RbTlAu₂I₄(001) surface (I222, #23), film 8.7 angstroms in thickness by SCAN+rVV10 (remark: doubtful: it includes the strain energy of another functional's geometry) → surface energy 0.16 J/m²